Ti3Ru4Ni2Al3 (space group P3m1, #156) by r2SCAN => density 7.685 g/cm³, mean distance to the nearest neighbour 2.565 Å, lattice constant a 4.238 Å, lattice constant c 10.37 Å
Pd3Cu4 (space group Immm, #71) by PBEsol => density 10.62 g/cm³, mean distance to the nearest neighbour 2.577 Å, lattice constant a 2.743 Å, lattice constant b 3.459 Å, lattice constant c 18.89 Å, mean distance from the Cu site to its 12 nearest neighbours 2.628 Å